DFT results

Crystal, Symmetry, Functional, Magnetic moment [μB/atom]
Cr₅Si, Cmmm, r²SCAN, 0.00
Sc5ZrAl6, Immm, r²SCAN, 0.00
pyrochlore Mn₂Sc₂O₇, -, r2SCAN+U, 0.55
UMoO₅, Pcca, r2SCAN+U, 0.00
Ta3VW, C2/m, r²SCAN, 0.00
KCuPuTe₃, Cmcm, r2SCAN+rVV10, 0.00
Tl₃Br₇Cl, Cm, r2SCAN+rVV10, 0.00
CoRhAsO6, P-31c, r2SCAN+U, 0.56
MgFeP, Pnma, r²SCAN, 0.00
CuPdP2O7, C2, r2SCAN+U, 0.00
MnPt₃Te₈, R3̄m, r2SCAN+rVV10, 0.27
CeNpO₂Te, I4mm, r²SCAN, 0.00